Crystal; Symmetry; Theory; Result
Fe2Pd3Zn; #123; SevenNet-0 (machine-learned potential); average volume per atom 14.3 Å³ per atom
Al2CuIr; #123; PBEsol; "volumetric mass density 9.780 g cm⁻³; average nearest-neighbor distance ⟨d_NN⟩ 2.568 Å; cell parameter a 2.965 Å; lattice parameter c 5.981 Å; ⟨d_NN⟩ (Ir site, 12-fold coordination) 2.715 Å"